First-principles data

With DFT-r2SCAN, we obtain for orthorhombic RhCoFeV (Pmmm) (remark: doubtful) a net spin moment of 0.70 μB/atom.

With DFT-PBEsol, we obtain for orthorhombic Mn5PtCoFe (Pmm2) (remark: doubtful) a calculated band gap of 0.00 eV.